{"compound": "CrNb5O6", "space_group": "P4/mmm", "method": "DFT-PBEsol", "G-modulus [GPa]": 147, "Young's modulus E [GPa]": 371}
{"compound": "CrNi8Si2", "space_group": "Immm", "method": "DFT-r2SCAN", "G-modulus [GPa]": 89, "Young's modulus E [GPa]": 232}
{"compound": "Fe8Nb3Zr", "space_group": "P-4m2", "method": "DFT-PBEsol", "G-modulus [GPa]": 101, "Young's modulus E [GPa]": 262}
{"compound": "Al2As2BeTe", "space_group": "P3m1", "method": "r2SCAN+rVV10", "G-modulus [GPa]": 43, "Young's modulus E [GPa]": 108}